DFT results

transition-state theory on ωB97M-V//r²SCAN+rVV10 gives the reaction O-H* + AlHMe2 → O-AlHMe* + CH4 (AlHMe2 = hydridodimethylaluminium) at a full inhibitor layer of (dimethylamino)trimethylsilane (bound by SiMe3(NMe2) + H* → SiC3H9* + C2H7N; 2.8 per nm²) on amorphous SiO2 with 4.1×10¹⁴ OH/cm² (cell footprint 1.45 nm², gas pressure set to 10 Pa) (remark: not checked against measurements; one patch of a glass that a learned potential made; the slab has a lower form; with estimated vibrations) a log10 of the net rate per site in s⁻¹, ignoring competing reactions (150 °C) of -3.1, a log10 of the net rate per site in s⁻¹, ignoring competing reactions (250 °C) of -2.9 and a log10 of the net rate per site in s⁻¹, ignoring competing reactions (350 °C) of -2.8.
transition-state theory on optB88-vdW//r²SCAN+rVV10 predicts that the reaction [C6H7N]* + HfCl4 → [C6H7N]·HfCl4* at a full inhibitor layer of aniline (bound by aniline → C6H6N* + H*; 1.7 per nm²) on bare amorphous HfO2 (1.19 nm² cell, gas at 10 Pa) (remark: not checked against measurements; an unconfirmed saddle; one patch of a glass that a learned potential made; the product can fall back, so it assumes a further step that takes 1 s; with estimated vibrations) has a log10 of the net rate per site in s⁻¹, ignoring competing reactions (150 °C) of -6.8, a log10 of the net rate per site in s⁻¹, ignoring competing reactions (250 °C) of -5.5 and a log10 of the net rate per site in s⁻¹, ignoring competing reactions (350 °C) of -4.6.
transition-state theory on r²SCAN+rVV10 predicts that the reaction Hf(NMe2)4 → Hf(NMe2)3* + NMe2* (Hf(NMe2)4 = tetrakis(dimethylamido)hafnium) at a full inhibitor layer of butanal (bound by butanal → C4H7O* + ½ H2; 5.4 per nm²), less one molecule per cell, on bare Pt(111) (1.67 nm² cell, gas at 10 Pa) (remark: not checked against measurements; from a constrained structure, not a true saddle; the final products' energy is unknown; the reference layer relaxed to a lower form; with estimated vibrations) has a log10 of the net rate per site in s⁻¹, ignoring competing reactions (150 °C) of -25.3, a log10 of the net rate per site in s⁻¹, ignoring competing reactions (250 °C) of -21.9 and a log10 of the net rate per site in s⁻¹, ignoring competing reactions (350 °C) of -19.5.
transition-state theory on rev-vdW-DF2//r²SCAN+rVV10 gives the reaction HfCp(OMe)3 → Hf(C5H5)(OMe)2* + OMe* (HfCp(OMe)3 = (cyclopentadienyl)trimethoxohafnium) at a full inhibitor layer of aniline (bound by aniline → C6H6N* + ½ H2; 5.4 per nm²) on clean Cu(111) surface (cell footprint 1.48 nm², gas pressure set to 10 Pa) (remark: not checked against measurements; a structure isn't fully relaxed; a surface atom is drawn up, over an unknown barrier; from a constrained structure, not a true saddle; the final products' energy is unknown; with estimated vibrations) a log10 of the net rate per site in s⁻¹, ignoring competing reactions (150 °C) of -36.4, a log10 of the net rate per site in s⁻¹, ignoring competing reactions (250 °C) of -30.2 and a log10 of the net rate per site in s⁻¹, ignoring competing reactions (350 °C) of -26.0.
transition-state theory on r²SCAN+rVV10 gives the reaction C3H7O* → C3H7* + O* at a full inhibitor layer of isopropanol (bound by iPrOH → C3H7O* + ½ H2; 4.0 per nm²) on clean W(110) surface (supercell area of 1.48 nm²) (remark: this method missed its lab check on layers' densities and losses; a higher saddle may lie on the way; an unconfirmed saddle; an upper limit; its electronic state is in doubt; the loss may only thin the layer; the product can fall back, so it assumes a further step that takes 1 s; the products may lie far above their lowest places; with estimated vibrations) a log10 of the net rate per site in s⁻¹, ignoring competing reactions (150 °C) of 6.0, a log10 of the net rate per site in s⁻¹, ignoring competing reactions (250 °C) of 7.4, a log10 of the net rate per site in s⁻¹, ignoring competing reactions (350 °C) of 6.8 and a log10 of the net rate per site in s⁻¹, ignoring competing reactions (450 °C) of 5.8.
transition-state theory on r²SCAN+rVV10 gives the reaction [C9H15N2]* + Hf(NMe2)4 → NMe2* + [C9H15N2]Hf(NMe2)3* (Hf(NMe2)4 = tetrakis(dimethylamido)hafnium) at a full inhibitor layer of 1,3-diisopropylimidazol-2-ylidene (bound by IiPr → C9H15N2* + ½ H2; 1.9 per nm²) on clean Ru(0001) surface (cell footprint 1.57 nm², gas pressure set to 10 Pa) (remark: not checked against measurements; from a constrained structure, not a true saddle; the final products' energy is unknown; with estimated vibrations) a log10 of the net rate per site in s⁻¹, ignoring competing reactions (150 °C) of -46.1, a log10 of the net rate per site in s⁻¹, ignoring competing reactions (250 °C) of -38.6 and a log10 of the net rate per site in s⁻¹, ignoring competing reactions (350 °C) of -33.4.
transition-state theory on r²SCAN+rVV10 gives the reaction C2H5S* → C2H5* + S* at a full inhibitor layer of diethyl sulfide (bound by Et2S → C2H5S* + C2H5*; 2.6 per nm²) on bare Mo(110) (1.54 nm² cell) (remark: this method missed its lab check on layers' densities and losses; other bonds change too; the loss may only thin the layer; the product can fall back, so it assumes a further step that takes 1 s; the products may lie far above their lowest places; the reference surface relaxed to a lower form; with estimated vibrations) a log10 of the net rate per site in s⁻¹, ignoring competing reactions (150 °C) of 6.9, a log10 of the net rate per site in s⁻¹, ignoring competing reactions (250 °C) of 5.7, a log10 of the net rate per site in s⁻¹, ignoring competing reactions (350 °C) of 4.8 and a log10 of the net rate per site in s⁻¹, ignoring competing reactions (450 °C) of 4.1.
transition-state theory on rev-vdW-DF2//r²SCAN+rVV10 gives the reaction N-H* + Hf(NMe2)4 → N-Hf(NMe2)3* + HNMe2 (Hf(NMe2)4 = tetrakis(dimethylamido)hafnium) at a full inhibitor layer of phenol (bound by phenol → C6H5O* + H*; 1.7 per nm²) on amorphous Si3N4, surface groups: 4.3 NH2/nm² + 4.3 NH/nm² (cell footprint 1.16 nm², gas pressure set to 10 Pa) (remark: not checked against measurements; its edge-sharing tetrahedra may be unusually reactive; one patch of a glass that a learned potential made; the slab has a lower form; with estimated vibrations) a log10 of the net rate per site in s⁻¹, ignoring competing reactions (150 °C) of -4.0, a log10 of the net rate per site in s⁻¹, ignoring competing reactions (250 °C) of -4.2 and a log10 of the net rate per site in s⁻¹, ignoring competing reactions (350 °C) of -4.3.
transition-state theory on optB88-vdW//r²SCAN+rVV10 predicts that the reaction N-H* + RuCp2 → N-Ru(C5H5)* + CpH (RuCp2 = bis(cyclopentadienyl)ruthenium) on Si(100)-(2×1), with one NH2 and one H on each dimer, and every NH2 on the same side of the row (1.18 nm² cell, gas at 10 Pa) (remark: r2SCAN+rVV10 missed its lab check on sticking probabilities; a higher saddle may lie on the way; an upper limit; with estimated vibrations) has a log10 of the net rate per site in s⁻¹, ignoring competing reactions (150 °C) of -15.1, a log10 of the net rate per site in s⁻¹, ignoring competing reactions (250 °C) of -12.0, a log10 of the net rate per site in s⁻¹, ignoring competing reactions (350 °C) of -9.9 and a log10 of the net rate per site in s⁻¹, ignoring competing reactions (450 °C) of -8.4.
transition-state theory on optB88-vdW//r²SCAN+rVV10 predicts that the reaction O-H* + Ru(C6H6)(chd) → O-Ru(chd)(C6H6·H)* (Ru(C6H6)(chd) = (benzene)(1,3-cyclohexadiene)ruthenium) on H/O/TiN(111) with a full O layer on the next-layer N sites and an H:O ratio of 1:3, H sitting on O (cell footprint 0.93 nm², gas pressure set to 10 Pa) (remark: r2SCAN+rVV10 missed its lab check on sticking probabilities; the product can fall back, so it assumes a further step that takes 1 s; with estimated vibrations) has a log10 of the net rate per site in s⁻¹, ignoring competing reactions (150 °C) of -21.5, a log10 of the net rate per site in s⁻¹, ignoring competing reactions (250 °C) of -20.2, a log10 of the net rate per site in s⁻¹, ignoring competing reactions (350 °C) of -19.3 and a log10 of the net rate per site in s⁻¹, ignoring competing reactions (450 °C) of -18.6.
transition-state theory on rev-vdW-DF2//r²SCAN+rVV10 gives the reaction [C5H4N]H* + HfCl4 → [C5H4N]HfCl3* + HCl at a full inhibitor layer of pyridine (bound by pyridine → C5H4N* + H*; 2.0 per nm²) on amorphous MoO3 with an OH density of 4.1 nm⁻², as a model of native Mo oxide (cell footprint 1.46 nm², gas pressure set to 10 Pa) (remark: not checked against measurements; a structure isn't fully relaxed; from a constrained structure, not a true saddle; its electronic state is in doubt; one patch of a glass that a learned potential made; with estimated vibrations) a log10 of the net rate per site in s⁻¹, ignoring competing reactions (150 °C) of -9.7, a log10 of the net rate per site in s⁻¹, ignoring competing reactions (250 °C) of -5.2 and a log10 of the net rate per site in s⁻¹, ignoring competing reactions (350 °C) of -2.3.
transition-state theory on rev-vdW-DF2//r²SCAN+rVV10 gives the reaction MoO2Cl* + H2 → MoHO2* + HCl on wurtzite CoO(0001) with 5.7 bridging OH per nm² (a model of cobalt's native oxide), carrying the product of MoO2Cl2 → MoO2Cl* + Cl* (cell footprint 1.40 nm², gas pressure set to 10 Pa) (remark: not checked against measurements; this method nearly closes the oxide's gap) a log10 of the net rate per site in s⁻¹, ignoring competing reactions (150 °C) of -12.3, a log10 of the net rate per site in s⁻¹, ignoring competing reactions (250 °C) of -9.5, a log10 of the net rate per site in s⁻¹, ignoring competing reactions (350 °C) of -7.6 and a log10 of the net rate per site in s⁻¹, ignoring competing reactions (450 °C) of -6.2.
transition-state theory on optB88-vdW//r²SCAN+rVV10 gives the reaction Ru(tmm)(CO)3 → RuC7H6O3* (in which its C bonds to the surface's O; Ru(tmm)(CO)3 = tricarbonyl(trimethylenemethane)ruthenium) on bare a-Al2O3 (cell footprint 1.11 nm², gas pressure set to 10 Pa) (remark: r2SCAN+rVV10 missed its lab check on sticking probabilities; one patch of a glass that a learned potential made; the adsorbed molecule has a nearly broken bond; the product can fall back, so it assumes a further step that takes 1 s; with estimated vibrations) a log10 of the net rate per site in s⁻¹, ignoring competing reactions (150 °C) of -4.6, a log10 of the net rate per site in s⁻¹, ignoring competing reactions (250 °C) of -5.0, a log10 of the net rate per site in s⁻¹, ignoring competing reactions (350 °C) of -6.5 and a log10 of the net rate per site in s⁻¹, ignoring competing reactions (450 °C) of -7.6.